Computed values

Pt2CoGa (I4/mmm), (112) slab / r²SCAN (remark: on (112), O next to Co, H to Pt) / Ea(H2O(g) dissociative adsorption, r2SCAN): 0.25 eV / activation barrier Ea for H2O(ads) dissociation calculated with the r2SCAN functional: 0.84 eV / energy of the H2O dissociation transition state with the r2SCAN functional: 0.25 eV / DFT-r2SCAN energy of side-by-side H2O dissociation products: -0.08 eV
Ta5Nb4Mo3B4C8 (Amm2), (001) slab / r²SCAN (remark: on the first side of (001), O next to Nb, H to C and Nb) / Ea(H2O(g) dissociative adsorption, r2SCAN): 0.03 eV / activation barrier Ea for H2O(ads) dissociation calculated with the r2SCAN functional: 0.64 eV / energy of the H2O dissociation transition state with the r2SCAN functional: 0.03 eV
TaNi4IrCuTe2 (C2/m), (100) slab / r²SCAN (remark: on (100), next to Cu) / Ea(H2O(g) dissociative adsorption, r2SCAN): 1.74 eV / activation barrier Ea for H2O(ads) dissociation calculated with the r2SCAN functional: 2.14 eV / energy of the H2O dissociation transition state with the r2SCAN functional: 1.74 eV / DFT-r2SCAN energy of side-by-side H2O dissociation products: 1.05 eV
Sc5Se5S3 (P21), (001) surface / r²SCAN (remark: on (001), with the saddle 0.51 eV below the gas) / Ea(H2O(g) dissociative adsorption, r2SCAN): 0.00 eV